Computed values

binary-encounter-Bethe (BEB) theory on G0W0 levels//ωB97X-D3(BJ) predicts that gaseous NiOCl (name: chlorooxonickel) (remark: not checked against measurements) has a σ_max (total electron-impact ionization) of 7.94 Å² and an incident electron energy at maximum ionization cross section of 94 eV.